Calculated properties

| formula | case | method | remark | result |
|---|---|---|---|---|
| hydroxylated monoclinic HfO₂(1̄11) surface (2.3 terminal OH/nm², 2.3 bridging OH/nm²) | Al atom (bonded to C and 2 Cl, and to 2 O of the surface) of intact adsorbed AlMeCl2, θ = 0.76 nm⁻² | HSE06 ΔSCF on r2SCAN+rVV10 geometries | its lab check passed, but had no case like this; its calibration, in a metal, may not carry over; a bond of the surface opens | core-level Al 2p3/2 binding energy (from the vacuum level of the adsorbate-free surface, calibrated to one measured line) 79.00 eV |
| bare, unpassivated (11̄02) surface of the α polymorph of Al₂O₃ | surface Al atom (bonded to 5 O, and to O of the adsorbate; 0.1 Å below the adsorbate-free surface's top heavy atom; one of 2 alike) beside intact adsorbed acetic acid, θ = 0.82 nm⁻² | PBEsol ΔSCF on r2SCAN+rVV10 geometries | its calibration, in a metal, may not carry over; at best metastable, as a reacted form is lower | core-level Al 2p3/2 binding energy (from the vacuum level of the adsorbate-free surface, calibrated to one measured line) 78.96 eV |
| AlN(0001) slab with three F adatoms per four first-layer Al atoms | surface Al atom (bonded to F and 3 N; 1.7 Å below the adsorbate-free surface's top heavy atom; one of 3 alike) beside intact adsorbed ZnEt2, θ = 1.00 nm⁻² | PBEsol ΔSCF on r2SCAN+rVV10 geometries | its lab check passed, but had no case like this; the slab has an unscreened polarization field; the slab's own field lowers the top's lines by roughly 0.55 eV against the substrate's; its calibration, in a metal, may not carry over; at best metastable, as a reacted form is lower; a bond of the surface opens | core-level Al 2p3/2 binding energy (from the vacuum level of the adsorbate-free surface, calibrated to one measured line) 79.54 eV |
| OH-covered 4H-SiC (0001) face (one OH per topmost silicon atom) | Al atom (bonded to 3 C, and to O of the surface) of intact adsorbed AlMe3, θ = 1.02 nm⁻² | HSE06 ΔSCF on r2SCAN+rVV10 geometries | its lab check passed, but had no case like this; an idealized termination; its calibration, in a metal, may not carry over | core-level Al 2p3/2 binding energy (from the vacuum level of the adsorbate-free surface, calibrated to one measured line) 77.14 eV |
| clean RuAl(110) | surface Al atom (bonded to 6 Ru and 3 Al, and to C of the adsorbate; 0.1 Å below the adsorbate-free surface's top heavy atom) beside intact adsorbed phenol, θ = 1.00 nm⁻² | RPBE ΔSCF on r2SCAN+rVV10 geometries | its lab check passed, but had no case like this; its calibration, in a metal, may not carry over | core-level Al 2p3/2 binding energy (from the Fermi level, calibrated to one measured line) 72.17 eV |
| am-Ta₂O₅ with a surface OH concentration of 4.7 per nm² | Al atom (in C3H7AlO; bonded to O, and to 3 O of the surface) of the adsorbed product of the step O-H* + O-AlMe(OiPr)* → (O)2Al(OiPr)* + CH4 (earlier: AlMe2(OiPr) monomer binds at O-H and loses Me as CH4), θ = 0.79 nm⁻² | PBEsol ΔSCF on r2SCAN+rVV10 geometries | its lab check passed, but had no case like this; one small patch, and a learned potential made the glass; the surface is metastable, as it has a lower form; its calibration, in a metal, may not carry over; the product may have lower forms | core-level Al 2p3/2 binding energy (from the vacuum level of the adsorbate-free surface, calibrated to one measured line) 79.15 eV |